Simulation summary

Na₂Ti₆O₁₃ (space group No. 12) by r2SCAN+D3(BJ)-ATM => calculated maximum gap around the Fermi energy 3.482 eV, calculated energy of the lowest unoccupied state relative to the highest occupied state 3.482 eV [lab value: band gap 3.5 eV (powder)]